Calculated properties

As measured, unstrained SrTiO3 (Pm-3m) has a band gap of 3.2 eV (298 K). When cubic SrTiO3 (Pm-3m) (-1.5% uniaxial strain along [111]) is calculated with hybrid DFT (HSE06), the calculated band gap Eg is 3.28 eV.
When orthorhombic La2Pd7Ni2Sb3 (Cmcm) is calculated with DFT (PBE), the lattice parameter a is 13.72 Å, the b-axis lattice constant is 7.956 Å and the c-axis lattice parameter is 9.658 Å.
We ran DFT-LDA on hexagonal CuCoP (P-62m) (remark: doubtful: it includes the strain energy of another functional's geometry) and found that its heat of formation is -0.12 eV per atom.
We ran r2SCAN+rVV10 on Nb3HfO8 (Immm) and found that its volume per atom is 12.0 Å³ per atom.
When orthorhombic Ag2CuSn (Pmm2) (+3% biaxial strain in the (010) plane, other dimensions held) is calculated with PET-OMAD-S (machine-learned potential), the E_strain is 19.07 meV atom⁻¹ and the mean in-plane normal stress in the tension-positive convention is 5.500 GPa.
We ran DFT (r2SCAN) on orthorhombic ordered TiSi0.75Ge0.25 (Fmmm) and found that its volume per atom is 14.8 Å³ per atom.
We ran rigid-ion Morse (force field) on monoclinic ZrGeSiO6 (P2) (remark: without LO-TO splitting) and found that its highest-frequency Γ mode without LO–TO splitting is 1073 1/cm.
We ran DFT (PBEsol) on monoclinic YSc2Al3N6 (C2) and found that its directionally averaged hole effective mass (harmonic mean) is 0.419 m0.